Computed values

formula & symmetry & case & method & remark & result \\
\hline
Cl$_2$F$_4$K$_2$W & P4/mmm, tetragonal & - & PBEsol & - & average DOS within approximately ±0.2 eV of the Fermi level 0.893 states/eV per atom \\
InNaO & P4/mmm & +2% biaxial strain in the (001) plane & LAK & - & average DOS within approximately ±0.2 eV of the Fermi level 0.178 states/eV per atom; mean Fermi velocity ⟨v$_F$⟩ 7.380 10⁵ m/s \\
H$_6$LaNd & R$\bar{3}$m, rhombohedral & -1% uniaxial strain along [11-20] & PBE & doubtful & average DOS within approximately ±0.2 eV of the Fermi level 0.173 states/eV per atom; spin polarisation near the Fermi level 85.87 % \\
CaGe$_4$Ni$_4$Zr & C2/m, monoclinic & - & PBE & - & average DOS within approximately ±0.2 eV of the Fermi level 0.702 states/eV per atom \\
GaGeS$_4$Sb & I$\bar{4}$m2, tetragonal & - & PBE & - & average DOS within approximately ±0.2 eV of the Fermi level 0.185 states/eV per atom \\
MoW$_4$ & C2/m, monoclinic & +2.4% biaxial strain in the (100) plane & BLYP & - & average DOS within approximately ±0.2 eV of the Fermi level 0.550 states/eV per atom; total energy per atom referenced to zero strain 25.05 meV per atom; average of the two in-plane principal stresses (tension taken as positive) 9.772 GPa \\
CoAl (cobalt aluminide) & P3m1, trigonal & - & PBE & - & average DOS within approximately ±0.2 eV of the Fermi level 0.891 states/eV per atom; mean Fermi velocity ⟨v$_F$⟩ 2.425 10⁵ m/s; spin polarisation near the Fermi level -43.83 %; highest spin moment of any atom 1.291 Bohr magnetons \\
Ag$_5$CuGe$_2$ & Pmm2, orthorhombic & - & PBEsol & - & average DOS within approximately ±0.2 eV of the Fermi level 0.263 states/eV per atom \\